Simulation summary

Cu2AlBS4 [#82]
functional: r²SCAN+rVV10
V/N: 16.0 Å^3/atom